Simulation summary

Within r2SCAN+rVV10//rev-vdW-DF2, SiI2CH3 adsorbed on Si-terminated tetragonal WSi2(112) (remark: the same calculation in rev-vdW-DF2 missed its lab check) is found to have a formation energy w.r.t. CH$_{4}$(g) + SiH$_{4}$(g) + HI(g) + H$_{2}$(g) of -2.79 eV.

Silicon on the hafnium site in hafnium(IV) oxide (Pca2$_{1}$) (charge +1, spin 1/2, about C1 symmetry, nucleus: O with 1 Si at 1.78 Å and 2 Hf at 2.48 to 2.72 Å, with the most spin) was studied in r2SCAN on HSE06 geometries (remark: the electron may be partly the host's own), where its oxygen-17 quadrupole coupling constant (QCC) equals -9.91 MHz and its spin density integrated over the atom's Voronoi cell equals 0.674 electrons.

the surface reaction H$_{2}$O* → OH* + H* over Ru(10$\bar{1}$5) in the presence of 1.8 adsorbed acac groups per nm² (1.69 nm² cell, acac: acetylacetonate) was studied in harmonic transition-state theory on r2SCAN+rVV10//rev-vdW-DF2 (remark: the same calculation in rev-vdW-DF2 missed its lab check on clean surfaces' barriers; the barrier may be far too high, as the path may not begin at the reactant's lowest pose), where its lg(k$_{fwd}$/s⁻¹) at 200 °C equals 2.5, its lg(k$_{fwd}$/s⁻¹) at 300 °C equals 4.4, its lg(k$_{fwd}$/s⁻¹) at 400 °C equals 5.8 and its log10 of the reverse reaction rate per site in s⁻¹ at unit coverages and 300 °C equals -1.6.

Within B2GP-PLYP-D3(BJ)//ωB97X-D3(BJ), the gas-phase dissociation Ru(CO)3(tBu-dad) → Ru(CO)3 + tBu-dad (tBu-dad: 1,4-di-tert-butyl-1,4-diazabutadiene) (remark: not checked against measurements; spin-contaminated) is found to have a bond dissociation energy D_0 of 2.57 eV.

the aqueous cleavage of the Si-Si bond of Si(SiH3)(CH3)(OH)-SiH3 (a cluster model of silicon with carbon) by HF (3 further explicit waters, etchant at 1 mol/L, an alternative to the lowest path found, direct path with no adduct) was studied in ωB97M-V/SMD//B3LYP-D4 (remark: this method missed its lab check), where its free energy of activation ΔG$_{act}$ (25 °C, max. rise from reactants or any prior minimum) equals 89.2 kJ mol⁻¹.

Within DD-PBE0 on HSE06 geometries, phosphorus on the aluminum site in α-aluminum(III) oxide (R$\bar{3}$c) (charge +1, spin 1/2, about C3 symmetry, nucleus: Al with 6 O at 1.82 to 2.11 Å, 3.42 Å from the atom with the most spin, mean of 3 alike) (remark: this charge is never the stable one; the isotropic part lacks core polarization) is found to have a ²⁷Al isotropic hyperfine coupling constant of 4.86 MHz and a ²⁷Al anisotropic hyperfine constant b (A∥ = a + 2b) of 0.76 MHz.

Si on N's site next to a vacancy of N in beta-Si3N4 (P63/m) (charge +1, spin 1/2, on the N site with 3 Si at a mean 1.73 Å and the N site with 3 Si at a mean 1.74 Å, about C1 symmetry, nucleus: Si with 2 N at 1.79 to 1.82 Å and 1 Si at 2.22 Å, 2.62 Å from the atom with the most spin) was studied in r2SCAN on HSE06 geometries, where its spin density integrated over the atom's Voronoi cell equals 0.160 electrons.

the reaction CH2N* → HCN* + H* on Al-terminated γ-TiAl(110) was studied in rev-vdW-DF2 (remark: this method missed its lab check), where its forward barrier E$_{a}$,fwd, referenced to the adsorbed reactant equals 0.61 eV.